{"formula": "a Ga vacancy near the interface of Al2O3 on In0.5Ga0.5As(110)", "case": "5.0 Å into the In0.5Ga0.5As from interface 1, the upper (110) face of In0.5Ga0.5As against Al2O3, at a site bonded to 4 As", "xc": "HISS", "remark": "one site in one model; shallow levels aren't counted; includes a wider rearrangement of the stack; the defect moves or rebonds away from this site", "thermodynamically stable charge state for EF at the In0.5Ga0.5As valence band maximum [e]": 1, "charge state with the lowest formation energy for EF at the CBM of In0.5Ga0.5As [e]": -3}